First-principles data

Crystal, Symmetry, Method, Result
InGeO3, P-31m, r²SCAN, number of electrons in occupied 5s states per In atom 0.5; In 5s-band center vs. VBM (occupied states) -5.55 eV; number of electrons in occupied 5p states per In atom 0.7; In 5p-band center vs. VBM (occupied states) -3.99 eV; number of electrons in occupied 4s states per Ge atom 0.8; Ge 4s-band center vs. VBM (occupied states) -7.43 eV
intermetallic Y3CuSn2, #62, r²SCAN, number of electrons in occupied 4d states per Y atom 2.0; band center ε_4d − EF of occupied Y states -1.78 eV; number of electrons in occupied 3d states per Cu atom 9.7; band center ε_3d − EF of occupied Cu states -3.32 eV; number of electrons in occupied 5s states per Sn atom 1.4; band center ε_5s − EF of occupied Sn states -7.64 eV
BaCd2(PO4)2, #148, r²SCAN, number of electrons in occupied 2p states per O atom 5.1; O 2p-band center vs. VBM (occupied states) -2.63 eV
intermetallic IrPdZn5, #123, r²SCAN, number of electrons in occupied 5d states per Ir atom 8.7; band center ε_5d − EF of occupied Ir states -2.70 eV; number of electrons in occupied 4d states per Pd atom 9.7; band center ε_4d − EF of occupied Pd states -3.18 eV; number of electrons in occupied 3d states per Zn atom 10; band center ε_3d − EF of occupied Zn states -7.49 eV
intermetallic Ca2LaNi4Ga2, #12, r²SCAN, number of electrons in occupied 5d states per La atom 2.2; band center ε_5d − EF of occupied La states -2.47 eV; number of electrons in occupied 4f states per La atom 0.2; band center ε_4f − EF of occupied La states -1.72 eV; number of electrons in occupied 3d states per Ni atom 8.9; band center ε_3d − EF of occupied Ni states -1.76 eV
C28H28Cl6Fe2N4O2S2, #2, r²SCAN+rVV10, number of electrons in occupied 2p states per C atom 2.7; C 2p-band center vs. VBM (occupied states) -5.59 eV; number of electrons in occupied 2p states per O atom 4.6; O 2p-band center vs. VBM (occupied states) -4.34 eV; number of electrons in occupied 3p states per S atom 4.4; S 3p-band center vs. VBM (occupied states) -1.78 eV
intermetallic Pd5Pt4In4, #87, r²SCAN, number of electrons in occupied 4d states per Pd atom 9.4; band center ε_4d − EF of occupied Pd states -2.88 eV; number of electrons in occupied 5d states per Pt atom 9.1; band center ε_5d − EF of occupied Pt states -3.10 eV; number of electrons in occupied 5s states per In atom 1.1; band center ε_5s − EF of occupied In states -6.64 eV
sodium lanthanum bismuth sulfide (Na4La3BiS8), #166, r²SCAN+rVV10, number of electrons in occupied 3p states per S atom 4.9; S 3p-band center vs. VBM (occupied states) -1.39 eV
intermetallic Mg2Au3Al, #65, r²SCAN, number of electrons in occupied 5d states per Au atom 9.7; band center ε_5d − EF of occupied Au states -5.43 eV; number of electrons in occupied 3p states per Al atom 2.7; band center ε_3p − EF of occupied Al states -4.51 eV
Ti5Si2Te2, #64, r²SCAN, number of electrons in occupied 3d states per Ti atom 3.1; band center ε_3d − EF of occupied Ti states -1.83 eV; number of electrons in occupied 3p states per Si atom 3.1; band center ε_3p − EF of occupied Si states -3.52 eV; number of electrons in occupied 5s states per Te atom 1.7; band center ε_5s − EF of occupied Te states -12.79 eV
intermetallic Sr2GaBi5, #107, r²SCAN+rVV10, number of electrons in occupied 4s states per Ga atom 1.7; band center ε_4s − EF of occupied Ga states -5.14 eV; number of electrons in occupied 4p states per Ga atom 1.9; number of electrons in occupied 6s states per Bi atom 1.9; band center ε_6s − EF of occupied Bi states -10.81 eV; number of electrons in occupied 6p states per Bi atom 3.5
intermetallic ZrRhPdGa, #119, r²SCAN, number of electrons in occupied 4d states per Zr atom 2.9; band center ε_4d − EF of occupied Zr states -3.16 eV; number of electrons in occupied 4d states per Rh atom 8.3; band center ε_4d − EF of occupied Rh states -2.97 eV; number of electrons in occupied 4d states per Pd atom 9.2; band center ε_4d − EF of occupied Pd states -4.11 eV
C12H10Br2CdN4S4, #18, r²SCAN+rVV10, number of electrons in occupied 4d states per Cd atom 10; Cd 4d-band center vs. VBM (occupied states) -7.24 eV; number of electrons in occupied 2p states per C atom 2.6; C 2p-band center vs. VBM (occupied states) -5.24 eV; number of electrons in occupied 2p states per N atom 3.5; N 2p-band center vs. VBM (occupied states) -4.61 eV
Zr4Ir, I4/m, r²SCAN, number of electrons in occupied 4d states per Zr atom 3.1; band center ε_4d − EF of occupied Zr states -1.71 eV; number of electrons in occupied 5d states per Ir atom 8.0; band center ε_5d − EF of occupied Ir states -3.33 eV
intermetallic Zr3Fe8In, #160, r²SCAN, number of electrons in occupied 4d states per Zr atom 3.2; band center ε_4d − EF of occupied Zr states -2.23 eV; number of electrons in occupied 3d states per Fe atom 6.8; band center ε_3d − EF of occupied Fe states -2.39 eV; number of electrons in occupied 5s states per In atom 1.2; band center ε_5s − EF of occupied In states -6.51 eV
cesium rubidium neptunium fluoride (Cs2RbNpF8), #119, r²SCAN+U, number of electrons in occupied 5p states per Cs atom 5.9; Cs 5p-band center vs. VBM (occupied states) -5.34 eV; number of electrons in occupied 4p states per Rb atom 6.0; Rb 4p-band center vs. VBM (occupied states) -7.93 eV; number of electrons in occupied 6d states per Np atom 1.2; Np 6d-band center vs. VBM (occupied states) -3.45 eV